First-principles data

r²SCAN-D4//ωB97X-D3(BJ) gives the gas-phase dissociative ionization e⁻ + Ti(C5Me5)(OMe)2 → Ti(C5Me5)(OMe) + OCH3⁺ (rearranged) + 2 e⁻ (remark: not checked against measurements) a thermochemical threshold at 0 K of 11.89 eV.
r²SCAN-D4//ωB97X-D3(BJ) gives dissociative electron attachment to gas-phase SOF3 yielding SOF2⁻ + F (remark: not checked against measurements) a thermochemical threshold at 0 K of 0.05 eV.